First-principles data

At the r2SCAN level, BiNbTa₄ in #38 shows a mean density of states in a window of roughly ±0.4 eV centred on EF of 0.660 states/eV per atom, a maximum phonon frequency at Γ (simulation cell) of 213.4 cm⁻¹ and a mixing enthalpy with respect to Cmmm Nb₅Bi and Cmmm Ta₅Bi of 6.722 meV per atom.

At the LDA level, CuMg₂Si₂ in #127 shows a mean density of states in a window of roughly ±0.2 eV centred on EF of 0.384 states/eV per atom.

According to r²SCAN+D3(BJ), AlCu₂GaSe₄ in #82 has a theoretical VBM–CBM gap of 1.07 eV. In experiments on CuAl0.5Ga0.5Se2 (alloy), the band gap is 2.21 eV (single crystal, 10 K, from A exciton series, wavelength-modulated reflectivity).

At the B3LYP level, InAl3As3Bi in P3m1 shows a theoretical VBM–CBM gap of 0.79 eV.